Calculated properties

| crystal | case | method | remark | result |
|---|---|---|---|---|
| N vacancy with added 2 H near the interface of pseudomorphic Al0.25Ga0.75N on GaN(0001) | 1.6 Å deep in GaN, interface 1, Ga-face (0001) GaN/Al0.25Ga0.75N | r2SCAN | one site in one model; not checked against measurements | passivation reaction energy relative to H2 molecules, with the Fermi level at GaN midgap (negative if exothermic) 0.25 eV |
| a-InZnO (In:Zn = 1:2) | mean spectrum of 8 random O atoms, melt-quench model no. 5, without defects, 1 eV smearing, energy calibration from the experimental ZnO peak position | r2SCAN with a full core hole | not checked against measurements; a learned potential made the glass | oxygen K-edge photoabsorption cross section at peak 1 of 2 0.87 Mb; X-ray absorption cross-section σ at the 2nd of 2 O K-edge peaks 0.77 Mb |